Formula, Space group, Method, Remark, Result
orthorhombic Na2HgF6, "Pnnm, no. 58", r2SCAN shifted to the HSE06 gap, -, "direct-transition absorption onset at α = 1 × 10⁴ cm⁻¹ 3.30 eV; calculated absorption onset relative to the band gap 0.70 eV; direct-transition absorption onset at α = 10 × 10⁴ cm⁻¹ 3.40 eV; linear absorption coefficient (direct transitions, 589 nm) 0.00 per μm; ideal solar cell efficiency η (thickness L = 0.5 μm, direct absorption) 1.7 %"
tetragonal Mg4NiIr, "P4/mmm, no. 123", r²SCAN, -, EFG V_zz (Ni) -3.07 ×10²¹ V/m²; EFG asymmetry parameter η at the Ni site 0.00; magnitude of the Ni quadrupole coupling constant 12.0 MHz; max. NQR freq. (Ni) 6.00 MHz
orthorhombic ScNbIr2Bi2, "Pmn21, no. 31", r2SCAN shifted to the HSE06 gap with spin–orbit coupling, -, RI (long-wavelength limit) 4.25; high-frequency relative permittivity 18.1; index of refraction n for 589 nm light 5.36; birefringence in the long-wavelength limit 0.029; optical anisotropy Δn (589 nm) 0.068; direct-transition absorption onset at α = 1 × 10⁴ cm⁻¹ 0.95 eV
rhombohedral Ti2V2Mo3, "R-3m, no. 166", r²SCAN, -, closest Mo–Mo contact distance 2.66 Å; minimum Ti–V interatomic distance 2.67 Å; minimum V–Mo interatomic distance 2.68 Å
Sr4Pd3Cu, Pmm2, r²SCAN, -, stiffness coefficient c11 61.7 GPa; stiffness coefficient c12 30.3 GPa; stiffness coefficient c13 25.8 GPa; stiffness coefficient c22 63.6 GPa; stiffness coefficient c23 31.7 GPa; stiffness coefficient c33 54.5 GPa
tetragonal LiYPb2, "P4/mmm, no. 123", r²SCAN, -, minimum Li–Pb interatomic distance 3.26 Å; minimum Y–Pb interatomic distance 3.26 Å
triclinic C26H26Cl4P2W, "P-1, no. 2", r2SCAN+rVV10, -, minimum C–H interatomic distance 1.08 Å; closest C–C contact distance 1.39 Å; minimum C–P interatomic distance 1.81 Å; minimum W–Cl interatomic distance 2.34 Å
CaOs2O6, P-31m, r2SCAN shifted to the HSE06 gap, -, RI (long-wavelength limit) 2.46; high-frequency relative permittivity 6.03; index of refraction n for 589 nm light 2.80; birefringence in the long-wavelength limit 0.491; optical anisotropy Δn (589 nm) 0.741; direct-transition absorption onset at α = 1 × 10⁴ cm⁻¹ 2.70 eV
Li2MgIrO4, P2/m, r²SCAN, -, average spin moment per Ir atom including induced moments 0.99 μ_B
monoclinic ThRhH4, "P21/m, no. 11", r²SCAN, -, enthalpy of formation -0.52 eV per atom
SrMg3Br8, R-3m, r2SCAN+rVV10 shifted to the HSE06 gap, -, refractive index at 589 nm (E ⊥ c) 1.86; refractive index at 589 nm for light polarized along c 1.83
triclinic FeAl2Se3S, "P1, no. 1", r²SCAN, -, calculated band gap 0.79 eV
triclinic C16H15CdClN2O2S, "P-1, no. 2", r2SCAN+rVV10, -, minimum Cd–O interatomic distance 2.22 Å; minimum H–Cl interatomic distance 2.48 Å
C32H28F6N8O4Zn, P-1, r2SCAN+rVV10 shifted to the HSE06 gap, -, "direct-transition absorption onset at α = 1 × 10⁴ cm⁻¹ 5.27 eV; calculated absorption onset relative to the band gap 0.02 eV; direct-transition absorption onset at α = 10 × 10⁴ cm⁻¹ 5.42 eV; linear absorption coefficient (direct transitions, 589 nm) 0.00 per μm; ideal solar cell efficiency η (thickness L = 0.5 μm, direct absorption) 0.0 %"
Ca2Pd2ZnAl, Ibam, r²SCAN, -, calculated band gap 0.00 eV
orthorhombic NH4CoPO4·H2O, "Pmn21, no. 31", r2SCAN+U+rVV10, elastically unstable, stiffness coefficient c11 132 GPa; stiffness coefficient c12 41.1 GPa; stiffness coefficient c13 39.5 GPa; stiffness coefficient c22 78.2 GPa; stiffness coefficient c23 32.0 GPa; stiffness coefficient c33 112 GPa
rhombohedral Ca2Pd5Zn12, "R-3m, no. 166", r²SCAN, -, volume-normalised absorption cross-section of a small spherical particle in water over 400–700 nm 22 μm²/μm³; volume-normalised absorption cross-section of a small spherical particle in water over 700–1350 nm 3.0 μm²/μm³
cubic Cu4SnSb, "F-43m, no. 216", r²SCAN, -, interband part of Im ε(ω) at a photon energy of 3 eV 14; interband part of Im ε(ω) at a photon energy of 5 eV 6.9
LaRuGa4, Pmma, r²SCAN, -, interband part of Im ε(ω) at a photon energy of 0.5 eV 23; interband part of Im ε(ω) at a photon energy of 0.75 eV 20; interband part of Im ε(ω) at a photon energy of 1 eV 24; interband part of Im ε(ω) at a photon energy of 1.25 eV 26; interband part of Im ε(ω) at a photon energy of 1.5 eV 28; interband part of Im ε(ω) at a photon energy of 2 eV 25
Cs3Cd2PuBr9, P-3m1, r2SCAN+U, -, density of electronic states at ε_F 0.25 per eV per atom
tetragonal Ba2Pd4PtBi3, "P-4m2, no. 115", r2SCAN+rVV10, -, density of electronic states at ε_F 0.57 per eV per atom
Ba3Sb2(PO4)4, C2/c, r²SCAN, -, minimum P–O interatomic distance 1.50 Å; minimum Sb–O interatomic distance 2.04 Å; minimum Ba–O interatomic distance 2.69 Å
monoclinic BiCrO4, "P2/c, no. 13", r2SCAN+U+rVV10, -, μ_0M_s 0.13 T; electron spin polarisation at ε_F 96 %
dimorphite (tetraarsenic trisulfide), -, r2SCAN+rVV10, -, electron m* (∥ a) 0.86 m0; electron effective mass along [010] 1.8 m0; electron effective mass m_e* along the c direction 2.0 m0